DFT results

According to DFT (PBE), ordered SnGe$_{0.5}$Si$_{1.5}$N$_4$ (space group #5) (+1.6% biaxial (001) strain at constant perpendicular cell length) has a mean NN distance of 1.819 angstrom, a smallest first-neighbour distance of nitrogen of 1.753 angstrom and a longest N–neighbour distance in the first coordination sphere of 2.070 angstrom.